Calculated properties

Task: estimate the HSE06 on r2SCAN geometries result for an O atom (neighbours Zn at 1.88 Å (which has 4 O), In at 2.06 Å (5 O), In at 2.13 Å (6 O); 3.4 Å from the defect) at an O vacancy (charge +1; the missing O was bonded to 2 In and 1 Ga; nearest metals Ga at 1.3 Å, In at 1.9 Å, In at 2.7 Å, Ga at 3.3 Å and Zn at 3.6 Å) in a-InGaZnO4 at a low density of 5.53 g/cm³ (remark: a learned potential made the glass; this form is never the stable one in HSE06).
Answer: Ns↑ − Ns↓ in the atom's PAW sphere 0.004 electrons and p-orbital spin population in the atom's PAW sphere 0.050 electrons